Computed values

gas-phase reaction SiMe3(dmae) → SiMe3 + dmae, dmae: 2-dimethylaminoethoxo by a collision-limit estimate on ωB97M-V//PBE0-D3(BJ) (remark: not checked against measurements) → common logarithm of an upper bound on the high-pressure-limit rate constant in s⁻¹ at 200 °C -34.4, common logarithm of an upper bound on the high-pressure-limit rate constant in s⁻¹ at 300 °C -24.9, common logarithm of an upper bound on the high-pressure-limit rate constant in s⁻¹ at 400 °C -18.1
ferroelectric LiNbO3 in R3c, interstitial Cu, with the pure elements as reservoirs by HSE (remark: a lower state may be missing; the guest may have taken a host atom's site; not checked against measurements) → midgap formation energy 0.57 eV, defect charge state q (EF at midgap) 2 e, energy of formation for net charge +4 with the electron chemical potential at the VBM -6.74 eV, energy of formation for net charge +3 with the electron chemical potential at the VBM -6.16 eV, energy of formation for net charge +2 with the electron chemical potential at the VBM -4.66 eV, energy of formation for net charge +1 with the electron chemical potential at the VBM -1.54 eV
polar orthorhombic HfO2 in Pca2_1, #29, interstitial silicon, in the most stable geometry along its diffusion pathway by r²SCAN (remark: a rival form or path lies close; not checked against measurements) → lowest eigenvalue of the elastic dipole tensor in charge state +4, with the Fermi level at the VBM (positive for lattice expansion) 9.7 eV, middle eigenvalue of the elastic dipole tensor, charge state +4, EF at the valence band maximum (positive for lattice expansion) 19.3 eV, maximum eigenvalue of the elastic dipole tensor Pij for q = +4 and EF = E_VBM (positive = expansive) 44.9 eV
alpha-quartz O2Si in P3_221, #154, complex formed by germanium at the silicon position and interstitial hydrogen, charge 0, spin 1/2, about C1 symmetry, nucleus: H with 1 O at 0.97 Å, part of the defect, 2.79 Å from the atom with the most spin by DD-PBE0 on HSE06 geometries (remark: this charge is never the stable one) → ¹H isotropic hyperfine coupling constant 0.05 MHz, ¹H dipolar hyperfine coupling T (A∥ = a_iso + 2T) 1.66 MHz, spin density integrated over the atom's Voronoi cell 0.002 electrons
non-crystalline In–Ga–Zn oxide with [In]:[Ga]:[Zn] = 1:3:2, O atom (bonded to 1 In, 1 Ga and 1 Zn; 2.56 Å from the defect) at an O vacancy holding two H (charge 0; as two H on metals; the missing O was bonded to 1 In, 1 Ga and 2 Zn; nearest metals Zn at 1.7 Å, Ga at 1.9 Å, Zn at 2.3 Å, In at 2.4 Å and Zn at 3.5 Å) by r²SCAN (remark: such values missed their lab check; a learned potential made the glass) → ¹⁷O NMR quadrupolar coupling parameter C_Q 5.49 MHz, ηQ 0.63
Br/Cu(100) with 11.8 Br atoms nm⁻² adsorbed on the originally clean surface, removal of one surface atom as CuBr(g), cell area 1.01 nm² by r2SCAN+rVV10 (remark: not checked against measurements; a rebuilt layer, which a real surface needn't reach; an upper bound) → energy cost of removal at the easiest site found, with any ligands abstracted from the surface 2.64 eV
amorphous InGaZnO4 generated with a cooling rate of 270 K/ps, O atom (bonded to 2 Ga and 2 Zn; 3.38 Å from the defect) at an O vacancy (charge +2; the missing O was bonded to 1 In, 1 Ga and 1 Zn; nearest metals Zn at 1.7 Å, In at 2.1 Å, Ga at 2.9 Å, Zn at 3.2 Å and Zn at 3.5 Å) by r²SCAN (remark: such values missed their lab check; a learned potential made the glass; includes a lasting rearrangement of the glass) → ¹⁷O NMR quadrupolar coupling parameter C_Q -3.63 MHz, ηQ 0.63
a-In-Zn-O (cation ratio In:Zn = 1:3), Zn atom (bonded to 4 O; to 5 O without the defect; 3.18 Å from the defect) at interstitial H (charge -1; as H on metal; nearest metals Zn at 1.6 Å, Zn at 1.9 Å, In at 2.7 Å, Zn at 2.9 Å and Zn at 2.9 Å) by r²SCAN (remark: such values missed their lab check; a learned potential made the glass; usually not the lowest form at this charge; includes a lasting rearrangement of the glass) → QCC C_Q for Zn-67 17.9 MHz, ηQ 0.31
4H-CSi, interstitial silicon, total magnetization (μB): 1 for q = -1, 0 for q = -2 by HISS (remark: one charge is never the lowest (negative U); such barriers missed their lab check, and real ones can be far lower) → classical e⁻ capture barrier (CCD curve crossing, q_initial = -1) 0.01 eV, electron capture barrier from Marcus theory (initial charge state -1) 0.01 eV
the gas-phase dissociative electron attachment e⁻ + Si(nPr)(OMe) → Si(nPr) + OCH3⁻ by PBE0-D3(BJ)//ωB97X-D3(BJ) (remark: not checked against measurements) → 0 K thermochemical limit for the reaction 3.05 eV
Ru(0001) surface with a 1/4 ML p(2×2) oxygen adlayer in hcp hollow sites, Zn atom (in C2H5Zn; bonded to C, and to 3 Ru of the surface) of the adsorbed product of the step ZnEt2 → ZnEt* + Et*, surface coverage 0.99 nm⁻² by r2SCAN ΔSCF on r2SCAN+rVV10 geometries (remark: its lab check passed, but had no case like this; its calibration, in a metal, may not carry over; the product may have lower forms) → Zn 2p3/2 core-level binding energy relative to EF (calibrated against one experimental peak) 1021.08 eV
gas-phase dissociative ionization e⁻ + ZnMe(dmae) → ZnMe⁺ + dmae + 2 e⁻, dmae: 2-dimethylaminoethoxo by B2GP-PLYP-D3(BJ)//ωB97X-D3(BJ) (remark: not checked against measurements) → 0 K thermochemical limit for the reaction 11.56 eV